CrIr₃ in P6₃/mmc, #194, [0001] axis strained uniaxially by +2.25% by r2SCAN => net magnetization 0.25 μB per atom
RuPd3Co2 in P3m1 by rSCAN => net magnetization 0.36 μB per atom
Al₂Co₃Mn in P4/mmm, #123 by SCAN => net magnetization 0.76 μB per atom
D023 MnPd3 in I4/mmm, +2% biaxial strain in the (100) plane, other dimensions held by r2SCAN => net magnetization 1.26 μB per atom
Cr₂LaSi₂ in I4/mmm, #139, [110] axis strained uniaxially by -1.6% by r2SCAN => net magnetization 0.00 μB per atom
Al₂B₂Cr₃ in Cmmm, #65 by r2SCAN (remark: not the ground state) => net magnetization 0.54 μB per atom
TiVPb2S8 in P-3m1, on the lattice of TiVSn2S8 by HSE06+D3(BJ) => net magnetization 0.08 μB per atom
Co₄Cu₂NiRh in P4/mmm, #123 by r2SCAN => net magnetization 1.18 μB per atom
AgMn₂S₄Sn in I4̄, #82 by v2-sregTM => net magnetization 0.00 μB per atom
Fe6PtPd in Fm-3m, +1.5% uniaxial strain along [001], other dimensions held by PBEsol => net magnetization 2.07 μB per atom
Cu₄Sc₃ in I4/mmm, #139, +1.6% (001) biaxial strain by HSE06 => net magnetization 0.14 μB per atom
MnSb₂Sc₃Zr₃ in P6̄2m, #189 by PBEsol => net magnetization 0.11 μB per atom
FeHf₄Ir₃ in I4/mmm, #139 by r2SCAN => net magnetization 0.25 μB per atom
FeNTi in P4/nmm, #129 by r2SCAN => net magnetization 0.86 μB per atom
Au₃Co₃Sn₂ in Pm, #6, +2% strain along [010], no Poisson relaxation by r2SCAN => net magnetization 0.00 μB per atom
CrO₈RbTe₂ in P3̄, #147 by vdW-DF2 (remark: doubtful: it relaxed to a cell whose proportions differ from the given one's by over 8%) => net magnetization 0.25 μB per atom
BFeY in P4/nmm, #129, pressurized to 8 GPa by PBEsol (remark: doubtful) => net magnetization 0.10 μB per atom
Co2AgNi in P4/mmm by SOGGA11 => net magnetization 1.03 μB per atom
AuCo₄ in I4/m, #87, antiferromagnetic order between adjacent (001) planes by PBEsol => net magnetization 0.00 μB per atom
V2GaS4 in I41/amd by EV93 => net magnetization 0.00 μB per atom
Cu₂Fe₃Ir₃ in Cmmm, #65 by r2SCAN => net magnetization 1.38 μB per atom
Ag₂AlTi in P4/mmm, #123 by r2SCAN+SOC => net magnetization 0.31 μB per atom
AgO₆RuTa in P312, #149 by r2SCAN => net magnetization 0.22 μB per atom
Gd₂NiZn₃ in Pmm2, #25 by rMS-RPBEl => net magnetization 2.49 μB per atom